crystal  space group  case  functional  remark  result  measured
(010)-oriented HfO8RuW2 surface  Cmm2, orthorhombic  t_film = 6.9 Å  r2SCAN+rVV10  -  density of electronic states g(E) within roughly 0.2 eV on either side of the Fermi level 0.497 states/eV per atom  -
Ba4NiO8Sb  P2/m, monoclinic  barium-site lutetium (Lu_Ba) (site 2 of 2), 1-in-8 replacement  hybrid DFT (HSE06)  -  theoretical widest band gap in the vicinity of the Fermi level 2.467 eV; theoretical HOMO-LUMO energy gap ΔE_HL 0.000 eV; total spin magnetic moment of the cell 3 μ_B; maximum spin magnetic moment on a single atom 1.522 μ_B  -
Sr2HfZrO6  Fm-3m  -  DFT-PBEsol  -  mean atomic volume 14 Å³ per atom  -
(101)-oriented Al2BaTe4 surface  P4/nbm, tetragonal  t_film = 10.5 Å  HISS  doubtful: the cells may differ in a second way, such as a distortion that only some of them made, so their differences needn't come from the stated change  theoretical lowest direct band-gap energy E_dir 2.673 eV  -
Hf3O8Zr  P-42m, tetragonal  -  hybrid DFT (HSE06)  -  theoretical energy band gap 5.7 eV  -
B4Co4La  P42/n, tetragonal  -  DFT (r2SCAN)  -  lattice parameter a 7.091 Å; lattice constant c 3.765 Å; theoretical density 7.332 g cm⁻³; mean nearest-neighbour distance 1.996 Å; shortest nearest-neighbor distance 1.805 Å  a = 7.151, c = 3.811 Å (298 K)
BaLa2Zn3  P4/mmm  (110) surface, 10.7 Å film  AM05  doubtful  density of electronic states g(E) within roughly 0.2 eV on either side of the Fermi level 0.869 states/eV per atom  -
C3Hf2Ta2  R3m, rhombohedral  neutral tantalum vacancy (V_Ta) (3-fold site), periodic cell with 28 atoms  r2SCAN+SOC  doubtful: the average over energy may be far from the value at the Fermi level itself, and can even change the other way  density of electronic states g(E) within roughly 0.4 eV on either side of the Fermi level 0.349 states/eV per atom  -
Ge2NiPtTi2  P-4m2, tetragonal  -  GW (G0W0@r2SCAN)  -  theoretical energy band gap 0.8 eV  -
(11-20)-oriented Cu4GaTe5 surface  R3m, rhombohedral  t_film = 4.2 Å  MVS  -  work function φ 5.6 eV  -
Cd2HgS3  P63mc, hexagonal  cadmium-site indium (In_Cd) (site 2 of 2), 1-in-12 replacement  DFT (r2SCAN)  -  lattice parameter a 4.201 Å; lattice constant c 20.33 Å; average distance from the dopant site to its 4 nearest neighbors 2.517 Å; volumetric strain based on volume per atom 1.091 %  -
Pb5SSeTe3  Imm2, orthorhombic  -  GFN1-xTB (tight binding)  -  mean atomic volume 28 Å³ per atom  -
Co6MgZn6  Immm, orthorhombic  neutral cobalt-on-zinc antisite (Co_Zn) (site 2 of 3), 26-atom supercell, referenced to the pure elements  hybrid DFT (HSE06)  doubtful: it includes the strain energy of another functional's geometry  formation energy 0.4 eV  -
CaRuY2  -  (110)-cut slab, ~10 Å thick, indexed on the ordered crystal's axes, outermost Ca replaced by Ba  DFT (LDA)  -  density of electronic states g(E) within roughly 0.2 eV on either side of the Fermi level 1.068 states/eV per atom  -
(110)-oriented F4O2Rb2Te surface  C2/m, monoclinic  t_film = 20.7 Å  DFT-PBEsol  -  E_vac − E_VBM 5.8 eV  -
CoRhSi2Sr  I-4m2, tetragonal  neutral rhodium-on-cobalt antisite (Rh_Co), periodic cell with 25 atoms  AM05  -  density of electronic states g(E) within roughly 0.4 eV on either side of the Fermi level 0.441 states/eV per atom  -
β-Nb2C  P-31m  Si substituting for Nb, 1 in 18  DFT (r2SCAN)  -  density of electronic states g(E) within roughly 0.4 eV on either side of the Fermi level 0.410 states/eV per atom  -
Br6MgSc2  C2/m, monoclinic  isolated sheet, 3 monolayers  r2SCAN+D3(BJ)  -  density of electronic states g(E) within roughly 0.2 eV on either side of the Fermi level 0.642 states/eV per atom  -
(010)-oriented HIOSr surface  Pnma, orthorhombic  t_film = 10.5 Å  hybrid DFT (HSE06)  -  theoretical energy band gap 4.3 eV  -
CoNiSi  Pnma  -  vdW-DF-cx  -  density of electronic states g(E) within roughly 0.4 eV on either side of the Fermi level 0.788 states/eV per atom  -
lead metastannate (PbSnO3)  R-3, rhombohedral  (11-20)-oriented surface, t_film = 5.5 Å  r2SCAN+rVV10  -  surface energy γ 0.9 J/m²  -
Nb3Te2  I4/mmm, tetragonal  isolated sheet, 2 monolayers  rev-vdW-DF2  -  work function φ 4.1 eV  -
Br6CdCsY  P312, trigonal  -  hybrid DFT (HSE06)  -  theoretical widest band gap in the vicinity of the Fermi level 4.632 eV; theoretical HOMO-LUMO energy gap ΔE_HL 4.632 eV  -
iron dinitride (FeN2)  Pnnm, orthorhombic  -  rVV10  -  density of electronic states g(E) within roughly 0.4 eV on either side of the Fermi level 0.866 states/eV per atom; near-E_F spin polarization -13.57 %; maximum spin magnetic moment on a single atom 0.097 μ_B  -
NiPtRu2  R3m, rhombohedral  -  SOGGA  -  density of electronic states g(E) within roughly 0.2 eV on either side of the Fermi level 1.299 states/eV per atom; ⟨v_F⟩ 3.572 10⁵ m/s  -
KInCl3  R3  -  DFT (r2SCAN)  -  lattice parameter a 7.572 Å; lattice constant c 19.15 Å  -
(11-20)-oriented CaScSe2 surface  R-3m, rhombohedral  t_film = 7.9 Å  DFT-PBEsol  -  theoretical energy band gap 0.0 eV  -
CdHgZn3Te5  Cm  (010) surface, 4.4 Å film  hybrid DFT (HSE06)  -  theoretical energy band gap 2.8 eV  -
HfMoNb2  F-43m, cubic  hafnium-site tantalum (Ta_Hf), 1-in-8 replacement  MACE-MPA-0 (machine-learned potential)  -  substitution energy E_sub -0.3 eV  -
CaCo4Sn6  -  (001) film, about 9 Å thick (on the ordered crystal's own axes), with Ge for the outermost Sn  HSE12s  -  theoretical energy band gap 0.0 eV  -
(11-20)-oriented AgF2Rb surface  R-3m, rhombohedral  t_film = 12.3 Å  DFT-PBEsol  -  E_vac − E_VBM 5.0 eV  -
Cu2PdSn4  R-3m, rhombohedral  -  DFT-PBEsol  -  lowest optical phonon frequency at Γ (imaginary shown as negative) 59.25 1/cm  -